DFT results

tetragonal Mn2Fe9Co5 in P4/mmm, neutral V_Co center (site 3 of 3), 32-atom cell by DFT (r2SCAN) => average outward displacement of the defect's nearest neighbors -0.084 Å, largest displacement of a host atom 0.085 Å
trigonal Ta3W4Mo2 in P-3m1, neutral Ta_W center (next to 3 Mo, 4 Ta and 1 W), 36-atom cell by DFT (r2SCAN) => average outward displacement of the defect's nearest neighbors 0.022 Å, largest displacement of a host atom 0.025 Å